r²SCAN+D3(BJ)-ATM predicts that tetragonal Ga2MgSiN4 in I-42m has an E_form of -1.0 eV atom⁻¹.

HSE06 predicts that orthorhombic CaSr2BaS4 in Cmmm has an average volume per atom of 28 Å3/atom.

r²SCAN predicts that tetragonal Al2InBN4 in P-42m (+2% biaxial strain in the (001) plane) has a cell parameter a of 4.468 Å, a lattice parameter c of 4.186 Å, a density ρ of 4.681 g/cm3, a mean distance to the closest neighbouring atom of 1.791 Å, a shortest bond length from B to its first coordination sphere of 1.675 Å and a distance from B to its farthest first-shell neighbor of 1.675 Å.

LDA predicts that trigonal ZrCrAs2 in P-3m1 (remark: doubtful: it includes the strain energy of another functional's geometry) has an E_form of -0.6 eV atom⁻¹.

LDA+U gives CrGa2Se4 in P-3m1 (on the lattice of CrGa2S4) a near-Fermi-level density of states (DOS, window half-width ≈ 0.2 eV) of 0.349 states/eV per atom, a near-EF spin polarization of 70.95 % and a maximum local spin moment of 3.612 μ_B.

HSE06 gives In2SnS in I-42d (-0.75% biaxial strain in the (001) plane) an average volume per atom of 31 Å3/atom.

LDA gives tetragonal Rb2H2S in I4/mmm an average volume per atom of 21 Å3/atom.

AM05 gives Mg2TiGeO6 in R3 an E_form of -2.6 eV atom⁻¹.